First-principles data

1. monoclinic Ba4GeI4 [C2/m]: r2SCAN+rVV10 shifted to the HSE06 gap calculated onset above band gap 0.08 eV, onset of direct absorption at 10 per μm 1.52 eV, direct absorption at 589 nm 14 per μm, efficiency of an ideal solar cell 0.5 μm thick by direct absorption 23.2 %
2. rhombohedral AcBiCd2O6 [R3]: r2SCAN shifted to the HSE06 gap calculated onset above band gap 0.75 eV, onset of direct absorption at 10 per μm 3.37 eV, direct absorption at 589 nm 0.00 per μm, efficiency of an ideal solar cell 0.5 μm thick by direct absorption 5.2 %
3. monoclinic Na3Nd2DySe6 [C2/m]: r2SCAN+rVV10 shifted to the HSE06 gap (remark: 4f levels left out) calculated onset above band gap 0.81 eV, onset of direct absorption at 10 per μm 3.43 eV, direct absorption at 589 nm 0.00 per μm, efficiency of an ideal solar cell 0.5 μm thick by direct absorption 1.6 %
4. orthorhombic Na2PdSeS [Cmc21]: r2SCAN shifted to the HSE06 gap calculated onset above band gap 0.59 eV, onset of direct absorption at 10 per μm 2.54 eV, direct absorption at 589 nm 0.00 per μm, efficiency of an ideal solar cell 0.5 μm thick by direct absorption 10.4 %